## unsupported 8-cation-layer Hf$_{0.5}$Zr$_{0.5}$O$_{2}$ (001) slab cleaved from the monoclinic P21/c phase, Hf and Zr in alternate planes, in-plane lattice relaxed, with areas as cut, bare
r2SCAN+rVV10 results
remark: the same calculation in HSE06 missed its lab check; the k-mesh can miss a band edge
ionisation energy (from the bulk band edge, face with the higher vacuum level): 7.95 eV
ionisation energy (from the bulk band edge, face with the lower vacuum level): 7.77 eV